compound	symmetry	method	result
As1 N2 P1 Ti4	No. 187	r2SCAN	cell volume per atom 12 Å³/atom
Au1 Ga1 Mg2	No. 11	r2SCAN	σ<sub>abs</sub>/V for a small spherical nanoparticle in water at λ = 400–700 nm 14 μm²/μm³; σ<sub>abs</sub>/V for a small spherical nanoparticle in water at λ = 700–1350 nm 4.0 μm²/μm³
Ba2 Ge2 Ir1 Ru1	No. 115	r2SCAN+rVV10	optical dielectric constant (real part, 633 nm) 2.5; imaginary part of the dielectric function at 633 nm 10
Mn3 Rh1 Se6	No. 146	r2SCAN	bulk elastic modulus 76 GPa
B4 Bi1 O12 Sc3	No. 155	r2SCAN	number of electrons in occupied 2p states per B atom 1.0; occupied B 2p band center relative to the valence band maximum -4.56 eV; number of electrons in occupied 2p states per O atom 5.0; occupied O 2p band center relative to the valence band maximum -2.88 eV
C<sub>6</sub>H<sub>24</sub>Br<sub>2</sub>N<sub>4</sub>O<sub>2</sub>	No. 14	r2SCAN+rVV10	E(VB) − E(VB−1) 0.00 eV
Ca1 In1 Rb1 Te3	No. 63	r2SCAN+rVV10	E_above_hull 40 meV atom⁻¹; cohesive energy of the solid 3.40 eV/atom; theoretical density 4.67 g/cm^3; E<sub>form</sub> (SOC) -1.194 eV/atom
Ca1 Ga3 Ir1	No. 107	r2SCAN	avg. Bader vol. (Ca) 14.1 Å3; avg. Bader vol. (Ir) 27.1 Å3; avg. Bader vol. (Ga) 18.3 Å3